compound, symmetry, system, functional, remark, result
non-crystalline SiO2 with free OH at an areal density of 1.4 nm⁻², -, "etch step (*O)SiF3 + H2O(g) → *OH + SiF3(OH)(g) (H2O breaking the last Si-O back bond; once the site has reacted with 2 HF), reacting Si initially has nearest neighbors F at 1.56, 1.57 and 1.58 Å and O at 1.59 Å and loses its bond to the one at 1.59 Å, 1.45 nm² cell", r²SCAN+rVV10, "one patch of a glass that a learned potential made; one site of one small amorphous model; the surface is metastable, as it has a lower form", zero-point energy correction to the barrier relative to the adsorbed reactant -0.14 eV; zero-point correction to the barrier measured from the separated reactants -0.01 eV; ZPE correction to E_ads (before reaction) 0.13 eV; zero-point energy correction to the reaction energy from separated reactants to separated products 0.03 eV
amorphous In-Ga oxide (In:Ga = 1:5), -, "Ga atom (bonded to 5 O at 1.82 to 2.34 Å), defect-free, quenched sample 4", LAK on r²SCAN geometries, "such values missed their lab check; a learned potential made the glass; the sign means little, as η is near 1", ⁷¹Ga quadrupole coupling C_Q (eQV_zz/h) 28.8 MHz
interstitial Cu near the interface of SiO2 on Si3N4, -, "0.5 Å into the amorphous SiO2 from interface 2, bonded to 2 N + 2 O at charge +2, bonded to 1 N + 1 O + 2 Si at charge -1, Fermi level at the VBM of amorphous Si3N4, against fcc Cu", HISS, one site in one model; its depth differs with its charge; a hybrid's energy for a metal is a doubtful reference; not checked against measurements, formation energy (q = +1) -0.75 eV
H-passivated Ge(110) (one H per top Ge atom) in which 2.2 H/nm² have been swapped for Cl, -, cell area 1.36 nm², r²SCAN+rVV10, this method missed its lab check on level shifts, E_VBM − E_vac for the upper half of the slab -5.11 eV; conduction band minimum of the slab's upper half relative to vacuum -4.06 eV
"SiMe2(NMe2)2 adsorbed on bare TiN(111), ending in Ti", -, "molecular adsorbate, areal density 1.08 nm⁻²", r²SCAN+rVV10, "the slab's magnetism is unchecked; the slab's magnetism is probably much exaggerated; at best metastable, as a reacted form is lower in r2SCAN+rVV10", adsorption-induced deformation energy of the surface 0.17 eV; energy cost of distorting the adsorbate from its free geometry to its adsorbed geometry 0.86 eV; interaction energy between the distorted adsorbate and distorted surface -2.56 eV; change in nonlocal dispersion energy on adsorption -0.84 eV
zincblende GaAs, -, "Mn substituting for Ga (Mn(Ga)), charge -1, spin 5/2, about Td symmetry, nucleus: Ga with 4 As at 2.44 to 2.46 Å, 8.03 Å from the atom with the most spin, mean of 12 alike", DD-PBE0 on HSE06 geometries, -, atomic spin population (Voronoi partitioning) 0.002 electrons
a-Ga2O3, -, "O atom (bonded to 3 Ga; 2.64 Å from the defect) at an O vacancy holding two H (charge +2; as one H on metal and a hydroxyl; the missing O was bonded to 3 Ga; nearest metals Ga at 1.7 Å, Ga at 2.1 Å, Ga at 2.9 Å, Ga at 3.3 Å and Ga at 3.4 Å)", HSE06 on r²SCAN geometries, such values missed their lab check; a learned potential made the glass, ¹⁷O quadrupole coupling C_Q (eQV_zz/h) 5.64 MHz
amorphous oxide of In and Ga in the atomic ratio 1:2, -, "O atom (neighbours Ga at 1.81 Å (which has 4 O), Ga at 1.88 Å (5 O), In at 2.14 Å (6 O)), quenched structure 6, no defects, broadening of 1 eV, energy axis shifted so the ZnO peak matches experiment", r²SCAN with a full core hole, not checked against measurements; a learned potential made the glass, "O K-edge XANES peak height (absolute cross section, peak 1 of 3) 1.25 Mb; absolute height of the 2nd of 3 peaks in the oxygen K-edge absorption spectrum 0.65 Mb; peak absorption cross section σ_peak at the oxygen K edge (3rd peak out of 3) 0.78 Mb"
O3 adsorbed at the bare (100) facet of TiC, -, "molecular adsorbate, areal density 0.82 nm⁻²", rev-vdW-DF2, "the same calculation in r2SCAN+rVV10 missed its lab check; at best metastable, as a reacted form is lower in r2SCAN+rVV10", "electronic adsorption energy ΔE_ads, exothermic negative -2.22 eV"
Al4Sb3As, P-43m, "P on Al's site, an ordered alloy, in the growth that favours it most, with chemical potentials relative to the elements of -0.98 eV for P and -0.48 eV for Al", r²SCAN+rVV10 with HSE06 band edges, the defect may not keep this charge in a larger cell; not checked against measurements, energy of formation for net charge -1 with the electron chemical potential at the VBM 4.46 eV
baddeleyite (ZrO2), -, "pair made of F substituting for O and N substituting for O (F(O)–N(O)), charge -1, spin 1/2, on the O site with 4 Zr at a mean 2.21 Å and the O site with 3 Zr at a mean 2.09 Å, about C1 symmetry, nucleus: Zr with 7 O at 2.08 to 2.26 Å, 3.24 Å from the atom with the most spin", PBEsol on HSE06 geometries, not checked against measurements, e²qQ/h (⁹¹Zr) -15.1 MHz
"wurtzite ZnO doped with La (8.33% of cation sites), charge-compensated by cation vacancies (4.17% of cation sites)", -, "unstressed, one Zn42La4O48 SQS, uniform polarity inversion across the flat-layer hexagonal state", r²SCAN+rVV10, -, V/N_cation at the transition state 23.54 Å^3; lattice parameter ratio c/a of the transition-state structure 1.333; calculated band gap (at the transition state) 1.4 eV
La2Hf2O7 (amorphous), -, "reaction La-O + H2O → La-OH + H-O of one molecule with one La-O bond, at one 2.5 Å La–O bond chosen for a low-energy product, with the attacked La bonded to 7 O and the leaving O bonded to 2 Hf and 1 La at 105° and 108° to the bond", r²SCAN on r²SCAN+rVV10 geometries, "barely checked against measurements; a learned potential made the glass; other bonds change too; probably about 0.2 eV too low, to judge by coupled cluster on molecules; the search is unsure in glasses with a metal; next to no barrier is left with zero-point energy; the attacked bond doesn't fully break", transition-state energy above the molecule's lowest state beside the bond 0.12 eV
one adsorbed platinum atom on a dimerized Si(100)-(2×1) surface whose dimer atoms each carry a single hydrogen atom, -, -, HSE06//r²SCAN+rVV10, "the same calculation in r2SCAN+rVV10 missed its lab check on barriers; the adatom is metastable, as it's lower once it enters or rearranges the surface; it may sink or react before it hops", "adatom migration barrier for hopping in the most favorable direction 0.604 eV; Ed (hopping, second easiest direction) 0.887 eV"
transition state for F diffusion into the stepped Ir(211) surface, -, "5.5 at./nm² of adsorbed F (4 per simulation cell), path linking the weakest-bound atom's most stable surface and subsurface (to 2.15 Å depth) sites, others as surface spectators", rev-vdW-DF2, the saddle leads to a state with a displaced host atom, "ν⊥(F) (lower of two modes perpendicular to the path, fixed host) 210 cm⁻¹; higher of the two F vibrational frequencies perpendicular to the path (host atoms fixed) 277 cm⁻¹"
amorphous In-Ga-Zn-O (In:Ga:Zn = 1:2:1), -, "O atom (bonded to 1 In, 2 Ga and 1 Zn; 2.91 Å from the defect) at an O vacancy (charge +2; the missing O was bonded to 1 In and 2 Ga; nearest metals In at 2.4 Å, Ga at 2.4 Å, Zn at 2.7 Å, Zn at 2.8 Å and Zn at 3.0 Å)", HSE06 on r²SCAN geometries, such values missed their lab check; a learned potential made the glass, ¹⁷O quadrupole coupling C_Q (eQV_zz/h) 1.50 MHz